Simulation summary

rhombohedral Ga1 In2 O6 Sc1 (R3, no. 146) by PBE => lowest zone-centre optic mode frequency (negative when imaginary) 131.1 cm^-1